Simulation summary

PBE predicts that Ba3BS4Cl in No. 140 has a calculated direct band gap of 2.52 eV. PBEsol gives CeB6 (cerium boride) in No. 221 a log10 of the Kondo temperature T_K in K of 1.3, a Kondo-model probability of an empty cerium 4f shell of 1 % and an average mixing strength of the 4f states from the Fermi energy down to 3 eV below it of 88 meV. r2SCAN gives BaRuH8 (barium ruthenium hydride) in No. 119 an E_form of -0.33 eV atom⁻¹. r2SCAN gives ordered Rb0.5Li0.5NO3 in No. 1 a density of 2.44 g/cm^3 and a formation energy ΔE_cp relative to the most competing phases of 42 meV atom⁻¹. a fit to the RPA's screening (on r²SCAN's bands) gives KTl3Cl4 (potassium thallium chloride) in No. 221 an inverse screening length of 1.16 Å⁻¹. r2SCAN gives LiPdGaF6 in P-31c a maximum atomic magnetic moment μ_max of 1.47 μ_B, a magnetic polarization J of 0.00 T and an energy gain of the FM state over the most stable alternative spin configuration of -8 meV per magnetic atom. r2SCAN gives intermetallic PtZnGa in No. 139 a magnetization M of 0.00 Bohr magnetons per atom. r2SCAN gives Na3Bi2P3O12 in No. 176 a density of 4.65 g/cm^3, a formation energy ΔE_cp relative to the most competing phases of 54 meV atom⁻¹ and a cohesive energy of 4.78 eV atom⁻¹. r²SCAN+rVV10 gives Na2AgTaTe4 in P-42m a magnetization M of 0.00 Bohr magnetons per atom. r²SCAN+D4 predicts that N2S4O2 in P-1 has an E_form of -0.11 eV atom⁻¹. PBE predicts that MnSn(BO3)2 in R-3 has a calculated direct band gap of 1.49 eV. G0W0 with spin-orbit coupling gives Rb2ScCl5 (rubidium scandium chloride) in No. 123 a calculated E_gap of 6.81 eV. r2SCAN gives RbPd2HgTl in I-4m2 a V/N of 25.7 Å³ per atom. r2SCAN predicts that Fe3CuO5F in No. 7 has a V/N of 10.1 Å³ per atom. r²SCAN+rVV10 predicts that BeTl2GeTe4 in No. 121 has a magnetization M of 0.00 Bohr magnetons per atom. HSE06 predicts that LaYO3 (lanthanum yttrium oxide) in No. 156 has an E_form of -3.55 eV atom⁻¹.